DFT results

| compound | space group | system | theory | remark | result |
|---|---|---|---|---|---|
| La4Y2O9 | C2/m | - | PBEsol | - | smallest first-neighbour distance of lanthanum 2.323 Å; maximum distance from La to its first-shell neighbors 2.795 Å |
| FeSi | Fm-3m | - | LDA | not the ground state; doubtful | V/N 12.0 Å³ per atom |
| As2Sn2O7 | Fd-3m | - | r²SCAN+D3(BJ)-ATM | - | formation energy per atom -1.19 eV/atom |
| Al4Se3S | P3m1 | -3% (0001) biaxial strain | revPBE+D3(BJ) | - | calculated E_g (direct) 2.386 eV |